Compound & Case & Functional & Remark & log10 γ (reaction probability per gas-phase collision with the surface, no blocking by the layer, 300 °C) \\
\hline
(CH3)2NNH2* → N(CH3)2* + NH2* on the Ir(111) surface with 1.9 (EtCp) nm⁻² preadsorbed & A = 1.61 nm² & harmonic transition-state theory on rev-vdW-DF2 & this method missed its lab check on clean surfaces' barriers; any barrier to entering the layer is left out; may be too fast, as any rise to the separated fragments isn't counted & 0.0 \\
the reaction Mo(PhEt)2* → Mo(PhEt)* + PhEt* on Mo(110) precovered with 4.6 NH per nm² & 1.75 nm² cell, PhEt: ethylbenzene & harmonic transition-state theory on RPBE//rev-vdW-DF2 & the path may rise further; any barrier to entering the layer is left out; only an estimate, as no saddle converged; may be too fast, as any rise to the separated fragments isn't counted & -26.7 \\
SiH(CH3)3(ads) → Si(CH3)3(ads) + H(ads) on Ru(0001) with 1.3 nm⁻² of preadsorbed hexafluoroacetylacetonate & 1.59 nm² cell, hfac: hexafluoroacetylacetonate & harmonic transition-state theory on RPBE//rev-vdW-DF2 & any barrier to entering the layer is left out; no saddle was found on the path; may be too fast, as any rise to the separated fragments isn't counted & -4.7 \\
reaction Rh(EtCp)(cod)* → Rh(cyclo[CCH2CH2CHCHCH2CH2CH])(EtCp)* + H* on Rh(211) precovered with 7.3 CO per nm² & 1.78 nm² cell, cod: 1,5-cyclooctadiene & harmonic transition-state theory on RPBE//rev-vdW-DF2 & may be too fast, as any rise to the separated fragments isn't counted & -28.7 \\